Calculated properties

We ran PBE on face-centered cubic Ni (spins alternating (001) planes) (remark: doubtful: the average over energy may be far from the value at the Fermi level itself, and can even change the other way) and found that its electronic density of states near the Fermi level (within about 0.4 eV) is 2.114 states/eV per atom. When Ru₆Rh₇Co (#156) (+2% biaxial strain in the (0001) plane) is calculated with PBE, the electronic density of states near the Fermi level (within about 0.4 eV) is 1.266 states/eV per atom, the electron spin polarization in an energy window around EF is -1.47 %, the highest spin magnetic moment among all atomic sites is 1.552 Bohr magnetons, the strain energy Es is 17.08 meV per atom and the average in-plane normal stress (+ tensile, − compressive) is 9.585 GPa. We ran r2SCAN on Fe (#139) (-3.6% biaxial strain in the (110) plane) and found that its electronic density of states near the Fermi level (within about 0.4 eV) is 1.086 states/eV per atom and its highest spin magnetic moment among all atomic sites is 2.432 Bohr magnetons. In experiments on unstrained Fe (fcc, Fm-3m), the ordered moment is 0.7 μB (for Fe, metastable fcc phase). We ran AM05 on Hf3Nb3C2N4 (C2/m) and found that its electronic density of states near the Fermi level (within about 0.4 eV) is 0.341 states/eV per atom. When HfZr3Ti2N6 (Amm2) (-3% biaxial strain in the (001) plane) is calculated with PBE (remark: doubtful), the electronic density of states near the Fermi level (within about 0.4 eV) is 0.346 states/eV per atom. We ran PBE+D3(BJ) on SrCa3Si8 (C222) (-3.6% uniaxial strain along [010], other dimensions held) and found that its electronic density of states near the Fermi level (within about 0.4 eV) is 0.288 states/eV per atom. We ran PBE on Ta₅W₅N₁₂ (#150) and found that its electronic density of states near the Fermi level (within about 0.4 eV) is 0.358 states/eV per atom. When WTiV₂O₈ (#6) is calculated with PBE, the electronic density of states near the Fermi level (within about 0.4 eV) is 0.388 states/eV per atom, the electron spin polarization in an energy window around EF is 69.29 % and the highest spin magnetic moment among all atomic sites is 1.546 Bohr magnetons. We ran r2SCAN on Ti₃W₃Al₂C₄ (#156) and found that its electronic density of states near the Fermi level (within about 0.4 eV) is 0.370 states/eV per atom. We ran rVV10 on VCoSi (Pnma) (remark: doubtful: the average over energy may be far from the value at the Fermi level itself, and can even change the other way) and found that its electronic density of states near the Fermi level (within about 0.4 eV) is 0.809 states/eV per atom. We ran PBE on Co4Ag3Al7 (P3m1) and found that its electronic density of states near the Fermi level (within about 0.4 eV) is 0.628 states/eV per atom, its electron spin polarization in an energy window around EF is -33.98 % and its highest spin magnetic moment among all atomic sites is 1.250 Bohr magnetons. We ran rev-vdW-DF2 on Pb₅ZnS₄Se₂ (#38) and found that its electronic density of states near the Fermi level (within about 0.4 eV) is 0.116 states/eV per atom. When LaMn4Al8 (I4/mmm) is calculated with PBEsol, the electronic density of states near the Fermi level (within about 0.4 eV) is 0.723 states/eV per atom, the electron spin polarization in an energy window around EF is -13.72 % and the highest spin magnetic moment among all atomic sites is 2.095 Bohr magnetons. When Zr10Al6O (P-31m) (-3.6% biaxial strain in the (11-20) plane) is calculated with LDA, the electronic density of states near the Fermi level (within about 0.4 eV) is 0.789 states/eV per atom. When La₃FeAl₂O₉ (#65) (+3% biaxial strain in the (001) plane) is calculated with PBEsol, the electronic density of states near the Fermi level (within about 0.4 eV) is 0.169 states/eV per atom, the electron spin polarization in an energy window around EF is -47.44 %, the highest spin magnetic moment among all atomic sites is 3.206 Bohr magnetons and the average in-plane normal stress (+ tensile, − compressive) is 7.081 GPa. When CdCuAl₄O₈ (#216) is calculated with LDA (remark: doubtful), the electronic density of states near the Fermi level (within about 0.4 eV) is 0.253 states/eV per atom and the electron spin polarization in an energy window around EF is -69.68 %. We ran PBEsol on Mn₂PBr (#8) (+1% uniaxial strain along [100]) and found that its electronic density of states near the Fermi level (within about 0.4 eV) is 0.405 states/eV per atom and its highest spin magnetic moment among all atomic sites is 3.692 Bohr magnetons. When Cu₂PI (#187) (at 6 GPa) is calculated with r2SCAN+rVV10, the electronic density of states near the Fermi level (within about 0.4 eV) is 0.328 states/eV per atom. We ran r2SCAN on W3MoSe2Te6 (Pm) and found that its electronic density of states near the Fermi level (within about 0.4 eV) is 0.232 states/eV per atom. We ran PBE on ZrNb2TaSi8 (C222) (+3.6% biaxial strain in the (001) plane) and found that its electronic density of states near the Fermi level (within about 0.4 eV) is 0.346 states/eV per atom, its strain energy Es is 47.21 meV per atom and its average in-plane normal stress (+ tensile, − compressive) is 12.90 GPa. When Ti₂GaAl (#25) (+1.5% uniaxial strain along [100]) is calculated with LDA, the electronic density of states near the Fermi level (within about 0.4 eV) is 0.788 states/eV per atom, the strain energy Es is 1.737 meV per atom and the uniaxial stress (tension positive) is 2.562 GPa. We ran PBEsol on Zr2NbCN2 (Cm) (Cm order with 44% unlike pairs) (remark: doubtful: the average over energy may be far from the value at the Fermi level itself, and can even change the other way) and found that its electronic density of states near the Fermi level (within about 0.4 eV) is 0.468 states/eV per atom. When W₂Nb₂S₇Se (#6) is calculated with LAK, the electronic density of states near the Fermi level (within about 0.4 eV) is 0.392 states/eV per atom. We ran PW91 on CoIr (#129) (P4/nmm order with 50% unlike pairs) and found that its electronic density of states near the Fermi level (within about 0.4 eV) is 1.379 states/eV per atom, its electron spin polarization in an energy window around EF is -9.03 % and its highest spin magnetic moment among all atomic sites is 1.575 Bohr magnetons. When Ti₃TaAl₈ (#44) (+2% biaxial strain in the (010) plane, other dimensions held) is calculated with vdW-DF-C09, the electronic density of states near the Fermi level (within about 0.4 eV) is 0.490 states/eV per atom. When W₃Mo₂Si₁₀ (#69) is calculated with PBE, the electronic density of states near the Fermi level (within about 0.4 eV) is 0.124 states/eV per atom. We ran WC on VSnSe₄ (#164) and found that its electronic density of states near the Fermi level (within about 0.4 eV) is 0.492 states/eV per atom, its electron spin polarization in an energy window around EF is 67.64 % and its highest spin magnetic moment among all atomic sites is 1.271 Bohr magnetons. We ran PBE on TiNb₄VN₆ (#25) (at 12 GPa) and found that its electronic density of states near the Fermi level (within about 0.4 eV) is 0.506 states/eV per atom. When Zr2Mo2InTe8 (Imm2) (-0.5% biaxial strain in the (001) plane) is calculated with PBEsol, the electronic density of states near the Fermi level (within about 0.4 eV) is 0.374 states/eV per atom and the highest spin magnetic moment among all atomic sites is 0.001 Bohr magnetons. We ran rev-vdW-DF2 on Ga₈N₅As₃ (#156) (on the lattice of Ga8N5P3) and found that its electronic density of states near the Fermi level (within about 0.4 eV) is 0.213 states/eV per atom. When LuMn₄Al₈ (#139) is calculated with optB86b-vdW, the electronic density of states near the Fermi level (within about 0.4 eV) is 0.662 states/eV per atom. We ran PBE+D3(BJ) on Ga₆SbPSe₄ (#12) (on the lattice of Ga6SbPTe4) and found that its electronic density of states near the Fermi level (within about 0.4 eV) is 0.359 states/eV per atom.